Calculated properties

When As_N-As_N in hexagonal GaN (charge +1, spin 1/2, about Cs symmetry, nucleus: Ga with 4 N at 1.93 to 1.95 Å, 5.05 Å from the atom with the most spin, mean of 2 alike) is calculated with HSE (remark: the isotropic part lacks core polarization), the smallest-magnitude principal value of the ⁶⁹Ga hyperfine tensor is 9.98 MHz, the middle principal value of A(⁶⁹Ga) by magnitude is 10.5 MHz and the largest-magnitude principal value of the ⁶⁹Ga hyperfine tensor is 18.6 MHz.